PBEsol predicts that M'-YTaO4 in P2/c (+2.4% biaxial strain in the (010) plane) has an energy relative to the unstrained structure of 13.75 meV atom⁻¹ and a mean in-plane normal stress in the tension-positive convention of 7.444 GPa. vdW-DF-cx predicts that zirconium monosilicide (ZrSi) in No. 194 has an energy per atom referenced to the Pnma structure of 785.8 meV atom⁻¹. PBE predicts that ZrTi2N3 in I4/mmm (-1.5% uniaxial strain along [100]) has a near-Fermi-level density of states (DOS, window half-width ≈ 0.2 eV) of 0.369 states/eV per atom. r2SCAN+rVV10 gives TaReS2Se2 in No. 156 an atomic volume of 20.0 Å³/atom. r2SCAN predicts that Re2Cr in P-3m1 (remark: doubtful: it includes the strain energy of another functional's geometry) has a ΔH_f of 0.30 eV per atom. PET-MAD-S 1.6 (machine-learned potential) predicts that Ti4V3MoN4 in Pmm2 has an atomic volume of 11.7 Å³/atom. r2SCAN gives tin(IV) sulfide (SnS2) in No. 227 (-1% uniaxial strain along [110]) an atomic volume of 23.5 Å³/atom. AM05 predicts that Zr2CN in No. 12 (+2.4% biaxial strain in the (001) plane) has an atomic volume of 12.8 Å³/atom. vdW-DF-cx gives BaSrTi2O6 in Pm a conduction-band effective mass of 0.64 m0. PBEsol predicts that Ga3PAsSb in No. 156 has an atomic volume of 23.7 Å³/atom. SevenNet-0 (machine-learned potential) predicts that a freestanding sheet of germanium monotelluride (GeTe) has a lowest optical phonon frequency at Γ (imaginary shown as negative) of 53.38 cm^-1. WC gives RuNi2Ge6 in No. 164 (on the lattice of RuNi2Si6) a near-Fermi-level density of states (DOS, window half-width ≈ 0.2 eV) of 0.327 states/eV per atom. In the lab, unstrained CuGaSe2 (I-42d) shows a = 5.614 Å. In the lab, unstrained CuGaSe2 (chalcopyrite, I-42d) shows a density of 5.56 g/cm³. PBEsol predicts that chalcopyrite copper gallium selenide (+0.5% uniaxial strain along [110]) has an a-axis lattice constant of 5.583 Å, a unit-cell parameter c of 11.04 Å, a calculated density of 5.620 g/cm3, a mean distance to the closest neighbouring atom of 2.395 Å, a smallest first-neighbour distance of gallium of 2.434 Å and a longest Ga bond length in the first coordination shell of 2.436 Å. PET-MAD-S 1.6 (machine-learned potential) gives PbSiCSn in No. 156 (remark: doubtful: it includes the strain energy of another functional's geometry) a ΔH_f of 0.37 eV per atom. MEAM (force field) gives PtNi5 in No. 47 (-3% uniaxial strain along [001], other dimensions held) an energy relative to the unstrained structure of 11.77 meV atom⁻¹ and an axial stress under uniaxial loading (tensile positive) of -11.40 GPa. WC predicts that LiSbS2 in No. 123 (at 4 GPa) has a calculated band gap of 0.00 eV.